{"formula": "AlSiCN", "sg": "P3m1", "case": "temperature: 300, grain: 2", "xc": "r2SCAN+rVV10", "largest principal value of the r2SCAN BTE lattice thermal conductivity tensor at 300 K [W/m·K]": 329.01, "isotopically pure average lattice thermal conductivity at 300 K (r2SCAN, BTE) [W/m·K]": 304.51, "Γ_4ph/Γ_total of heat-carrying phonons at 300 K (r2SCAN, BTE) [%]": 1.6, "phonon mean-free-path at a normalised accumulated thermal conductivity of 0.5 at 300 K (Peierls–Boltzmann equation, r²SCAN) [nm]": 418.2, "κ_lat along the a axis at 300 K from the phonon Boltzmann equation in r2SCAN [W/m·K]": 329.01, "component of the lattice thermal conductivity tensor along b at 300 K (DFT-r2SCAN, BTE) [W/m·K]": 329.01}
{"formula": "Sn7Te3S10Cl8", "sg": "P1", "xc": "r2SCAN+rVV10", "ρ [g/cm^3]": 3.77, "energy relative to the most stable decomposition products [meV atom⁻¹]": 32, "atomisation energy per atom [eV/atom]": 3.28}
{"formula": "BaEr2PtO5", "sg": "Pnma", "xc": "r2SCAN", "E_form [eV/atom]": -2.98}
{"formula": "Li3Ti4SbO12", "sg": "R3", "xc": "r2SCAN", "E_form [eV/atom]": -2.81}